Q: What does DFT (PBEsol) give for a N atom occupying an O lattice site (N_O) in a sheet of chromium(III) oxychloride (x_N = 12.5%) (remark: doubtful)?
A: The work function is 5.84 eV.

Q: What does DFT (PBEsol) give for a slab model of the (001) surface of NiPd (roughly 9 Å in thickness, a {311} face of the cubic parent, outermost palladium substituted with platinum)?
A: The work function is 5.51 eV.

Task: estimate the r2SCAN meta-GGA result for the (010) VTi2Si2Ge surface (space group No. 65) (12.8-Å-thick slab).
Answer: work function 3.81 eV

Task: estimate the r2SCAN+SOC result for the (010) surface of Ta2Pd (space group Fmmm) (12.8 Å film).
Answer: work function 4.29 eV

Q: What does HSE12 give for the (110) surface of Hf3CuC (space group Cmcm) (9.5 Å film)?
A: The work function is 3.19 eV.

Task: estimate the r2SCAN meta-GGA result for the (101) MnCaSb2 surface (space group No. 129) (4.0-Å-thick slab) (remark: not the ground state; doubtful).
Answer: work function 4.07 eV

Task: estimate the DFT (PBEsol) result for the (110) surface of Ir2CoZn (space group P4mm) (3.8 Å film).
Answer: work function 5.06 eV

Q: What does sX-LDA give for a Sb atom occupying a Hf lattice site (Sb_Hf) (next to 6 S) in a sheet of TiHf2S5Se (x_Sb = 25%) (remark: doubtful: the k-mesh, or the interpolation on it, may be too coarse)?
A: The work function is 6.26 eV.

Task: estimate the r2SCAN+D3(BJ)-ATM result for the (10-10) BiLa3Se2 surface (space group No. 164) (3.8-Å-thick slab).
Answer: work function 3.92 eV

Task: estimate the r2SCAN meta-GGA result for a slab model of the (110) surface of NiRh4Ir4 (around 11 Å in thickness, indices relative to the ordered structure's axes).
Answer: work function 5.25 eV

Q: What does HSE03+SOC give for the (100) TaTi2Ge2 surface (space group No. 127) (10.2-Å-thick slab)?
A: The work function is 4.17 eV.

Q: What does DFT (PBEsol) give for the (11-20) InHf4C2Sb surface (space group No. 187) (5.0-Å-thick slab)?
A: The work function is 3.85 eV.